FeNbGe2 (P4/nmm) | PBEsol | E_form: -0.33 eV per atom
Ru1 V3 (Cmcm), (001) surface, 10.4 Å thick film | LDA (VWN) | density of states N(E) averaged over approximately EF ± 0.2 eV: 0.996 states/eV per atom
Pb4 S2 Se5 Sn4 Te1 (Pm) | PBEsol | V/N: 27.2 Å³ per atom
In5 Zn2 Zr4 (P2/m), neutral native Zn interstitial (Znᵢ), supercell size: 33 atoms, reference: pure elements | LDA (remark: doubtful: it includes the strain energy of another functional's geometry) | ΔEf: 0.33 eV